Relaxed structures from a DFT study of an O vacancy holding one H in amorphous In-Ga-Mg oxide (In:Ga:Mg = 1:1:1)

They can include metastable forms and reference structures, such as a clean host or a free molecule. Learned potentials proposed many of the starting structures, and made any amorphous part.

A periodic cell (Ga22HIn22Mg22O87, charge +1), relaxed in r2SCAN:
154
Lattice="12.5103 0 0 0 12.5103 0 0 0 12.5103" pbc="T T T"
O 12.452 4.836 0.198
Ga 9.178 10.088 0.231
O 2.671 12.221 0.197
Ga 12.009 3.079 0.316
O 7.022 6.894 0.304
O 10.178 2.805 0.387
O 2.319 2.986 0.423
O 10.224 8.562 0.416
O 7.402 9.666 0.541
Mg 6.874 2.101 0.627
O 7.295 4.12 0.612
O 5.878 0.226 0.859
In 2.88 8.075 1.047
Mg 9.418 1.012 1.069
O 4.908 8.618 1.056
O 0.451 7.998 1.162
O 9.515 11.54 1.309
O 5.134 2.817 1.371
O 9.839 5.995 1.354
O 0.061 2.089 1.823
In 9.182 4.122 1.849
Mg 0.348 6.044 1.812
Mg 6.721 8.067 1.925
In 6.74 11.141 1.931
O 0.121 11.177 1.939
O 2.415 6.319 1.971
O 8.165 2.088 2.12
O 2.433 9.835 2.117
Mg 1.8 11.978 2.076
In 6.006 4.777 2.162
Mg 1.811 2.833 2.296
In 4.636 1.027 2.392
Mg 10.324 7.711 2.414
Ga 10.955 11.243 2.477
Mg 0.499 9.318 2.77
O 2.669 1.176 2.904
O 8.459 7.892 3.131
H 6.825 9.751 3.075
O 4.857 11.507 3.091
O 5.965 6.676 3.154
O 10.933 9.561 3.259
O 10.592 0.361 3.397
Ga 11.634 1.933 3.409
O 10.546 3.409 3.411
O 7.7 4.546 3.446
O 11.824 6.784 3.389
O 1.476 4.317 3.539
O 4.362 4.428 3.456
Ga 2.864 5.545 3.53
Ga 3.499 10.301 3.52
O 7.555 12.403 3.63
Ga 7.509 1.858 3.769
Ga 7.902 6.325 3.988
O 5.68 1.928 4.062
O 2.099 11.432 4.206
O 3.897 9.021 4.716
Mg 7.893 9.102 4.705
Mg 6.058 11.805 4.749
Ga 4.772 3.346 4.872
O 0.854 9.111 4.895
O 0.174 1.894 4.959
In 9.218 12.386 4.965
In 2.707 0.716 5.091
O 9.417 5.874 5.134
O 3.148 6.418 5.118
Ga 11.289 6.373 5.052
In 5.136 7.302 5.053
O 8.579 2.111 5.211
Mg 11.273 9.449 5.194
In 9.858 3.829 5.324
O 3.15 2.665 5.519
In 1.104 3.743 5.514
O 7.191 7.259 5.464
O 6.39 10.048 5.501
O 9.233 10.378 5.716
O 4.435 12.206 5.744
Ga 1.229 10.799 5.793
O 11.837 4.79 5.9
In 2.3 8.111 6.099
O 11.939 11.082 6.147
O 11.085 7.796 6.215
Mg 4.582 9.99 6.39
O 5.337 3.999 6.451
O 7.163 0.152 6.559
Mg 12.178 0.878 6.629
O 10.186 0.541 6.696
O 1.533 0.092 6.762
Mg 8.599 6.823 6.827
O 2.602 10.142 6.935
O 4.606 7.979 7.06
Mg 7.419 10.537 7.082
Ga 5.429 0.273 7.202
O 2.117 4.245 7.274
O 9.634 3.562 7.374
In 8.576 1.697 7.515
Mg 3.71 3.138 7.468
In 10.376 11.124 7.582
O 7.878 8.546 7.797
O 1.267 7.386 7.851
O 5.453 10.979 7.9
Ga 6.339 4.174 8.023
O 7.245 5.769 8.071
O 4.195 1.217 8.159
O 12.103 2.314 8.195
O 9.904 6.26 8.173
In 11.615 7.391 8.232
Ga 1.598 5.572 8.318
O 6.836 2.447 8.402
Ga 11.135 3.939 8.398
In 6.107 7.619 8.426
In 2.523 11.739 8.473
O 8.527 11.13 8.593
O 10.931 9.36 8.846
O 12.39 5.279 8.885
O 4.724 4.008 9.088
O 11.564 12.026 9.18
O 9.433 1.46 9.491
Ga 8.82 5.668 9.516
O 1.411 10.061 9.488
Ga 12.257 1.187 9.631
Mg 5.34 1.92 9.623
In 8.785 9.138 9.598
Ga 5.521 10.913 9.692
O 1.523 0.508 9.824
O 2.545 6.056 9.826
Mg 1.756 7.964 9.944
Ga 12.127 10.417 9.866
O 6.381 9.337 10.073
O 10.417 4.393 10.155
Ga 4.195 5.419 10.186
O 6.216 0.002 10.321
O 5.495 6.751 10.253
O 3.821 11.284 10.33
In 8.366 12.391 10.347
O 7.751 4.432 10.389
O 8.778 7.246 10.555
O 12.339 7.467 10.667
Mg 12.019 5.481 10.898
In 9.118 2.933 10.971
O 9.291 10.618 11.024
O 4.196 1.866 11.256
O 12.459 2.006 11.322
In 2.109 10.563 11.515
In 1.992 1.412 11.613
O 2.729 8.596 11.557
Mg 6.626 5.317 11.705
O 12.418 10.244 11.674
Mg 4.677 0.01 11.784
In 5.841 8.303 11.784
O 4.654 4.877 11.902
O 8.222 1.253 11.971
Ga 12.009 8.506 12.213
Ga 4.046 3.285 12.475
Mg 8.962 7.007 12.497

A periodic cell (Ga22HIn22Mg22O87, charge +1), relaxed in HSE06:
154
Lattice="12.5103 0 0 0 12.5103 0 0 0 12.5103" pbc="T T T"
O 12.447 4.831 0.185
Ga 9.186 10.111 0.243
O 2.665 12.207 0.178
Ga 12.003 3.075 0.31
O 7.032 6.914 0.283
O 10.169 2.814 0.366
O 2.325 2.965 0.424
O 10.224 8.578 0.413
Mg 6.865 2.107 0.638
O 7.273 4.128 0.649
O 7.42 9.689 0.587
O 5.859 0.217 0.869
Mg 9.401 1.027 1.022
O 4.909 8.605 1.029
In 2.884 8.081 1.053
O 0.45 8.008 1.166
O 9.821 5.999 1.344
O 9.586 11.577 1.275
O 5.122 2.814 1.372
O 0.044 2.107 1.832
In 9.181 4.128 1.843
Mg 0.347 6.061 1.79
Mg 6.726 8.067 1.918
In 6.695 11.128 1.944
O 0.147 11.182 1.945
O 2.413 6.332 1.974
O 8.168 2.079 2.116
O 2.452 9.827 2.134
Mg 1.825 11.966 2.07
In 6.016 4.762 2.203
Mg 1.804 2.817 2.295
In 4.637 1.034 2.398
Mg 10.324 7.72 2.406
Ga 10.983 11.259 2.474
Mg 0.507 9.328 2.765
O 2.675 1.165 2.904
O 8.465 7.905 3.14
H 6.774 9.741 3.096
O 4.845 11.519 3.1
O 5.976 6.677 3.151
O 10.948 9.577 3.255
O 10.623 0.337 3.448
Ga 11.621 1.932 3.417
O 10.52 3.395 3.409
O 7.72 4.563 3.446
O 11.809 6.774 3.369
O 1.508 4.301 3.544
O 4.375 4.437 3.473
Ga 2.871 5.547 3.524
Ga 3.497 10.308 3.542
O 7.563 12.387 3.637
Ga 7.524 1.833 3.767
O 5.694 1.938 4.045
Ga 7.91 6.339 3.989
O 2.102 11.435 4.22
O 3.911 9.034 4.731
Mg 7.896 9.107 4.713
Mg 6.064 11.796 4.754
Ga 4.768 3.331 4.872
O 0.874 9.109 4.896
O 0.159 1.909 4.969
Ga 11.282 6.369 5.032
In 5.142 7.322 5.042
In 9.227 12.376 4.975
In 2.714 0.705 5.103
O 9.412 5.874 5.145
O 3.162 6.448 5.093
O 8.587 2.106 5.207
Mg 11.287 9.445 5.186
In 9.857 3.834 5.317
O 3.151 2.648 5.515
In 1.099 3.741 5.502
O 7.186 7.262 5.462
O 6.4 10.054 5.513
O 9.236 10.382 5.718
O 4.444 12.212 5.741
Ga 1.229 10.793 5.796
O 11.838 4.788 5.856
In 2.309 8.112 6.1
O 11.111 7.79 6.195
O 11.944 11.056 6.168
O 5.334 3.985 6.446
Mg 4.592 9.985 6.401
O 7.165 0.167 6.579
Mg 12.175 0.886 6.631
O 10.185 0.532 6.702
O 1.53 0.082 6.764
Mg 8.576 6.816 6.836
O 2.604 10.141 6.94
O 4.618 7.976 7.055
Mg 7.424 10.543 7.089
Ga 5.428 0.27 7.203
O 2.109 4.248 7.253
O 9.662 3.545 7.358
In 8.576 1.703 7.511
Mg 3.705 3.142 7.459
In 10.382 11.125 7.584
O 1.261 7.377 7.837
O 7.863 8.544 7.813
O 5.454 10.984 7.901
Ga 6.323 4.179 8.012
O 4.218 1.244 8.144
O 7.232 5.77 8.084
O 12.108 2.296 8.216
O 9.89 6.281 8.176
In 11.61 7.386 8.202
Ga 1.589 5.568 8.309
O 6.86 2.478 8.422
Ga 11.139 3.912 8.412
In 6.099 7.622 8.428
In 2.492 11.71 8.478
O 8.542 11.121 8.592
O 10.931 9.348 8.843
O 12.379 5.277 8.867
O 4.715 4.021 9.075
O 11.57 12.015 9.189
O 9.402 1.453 9.489
Ga 8.82 5.688 9.526
O 1.405 10.049 9.487
Ga 12.277 1.165 9.642
Mg 5.339 1.933 9.612
In 8.79 9.142 9.594
Ga 5.507 10.911 9.69
O 1.537 0.499 9.828
O 2.534 6.045 9.816
Ga 12.123 10.4 9.862
Mg 1.737 7.942 9.967
O 10.422 4.378 10.145
O 6.361 9.342 10.084
Ga 4.189 5.422 10.18
O 5.465 6.769 10.241
O 3.808 11.281 10.316
In 8.347 12.391 10.341
O 6.209 12.503 10.32
O 7.777 4.465 10.434
O 8.796 7.267 10.552
O 12.336 7.458 10.681
Mg 12.012 5.48 10.889
In 9.108 2.934 10.952
O 9.241 10.62 11.028
O 4.195 1.869 11.25
O 12.472 1.984 11.332
In 2.104 10.557 11.503
In 2.001 1.401 11.615
O 2.696 8.596 11.573
Mg 6.624 5.312 11.736
O 12.422 10.233 11.663
Mg 4.678 0.017 11.774
In 5.844 8.293 11.773
O 4.653 4.866 11.884
O 8.193 1.275 11.952
Ga 12.01 8.505 12.217
Ga 4.045 3.283 12.474
Mg 8.966 7.024 12.489
